Simulation summary

near-interfacial V_O in an amorphous Al2O3/In3GaZn2O8 bilayer, both layers amorphous, 3.3 Å from interface 1 in a-Al2O3, coordinated by 4 Al
functional: HSE06
remark: one site in one model; shallow levels aren't counted; a lower structure may be missing
charge state stable throughout the band gap of amorphous In3GaZn2O8: 2 e

In-site Sn with added H close to the a-HfO2/a-In3GaZn2O8 interface, 6.6 Å deep in a-In3GaZn2O8, measured from interface 1
functional: HISS
remark: one site in one model; shallow levels aren't counted
charge state stable throughout the band gap of amorphous In3GaZn2O8: 2 e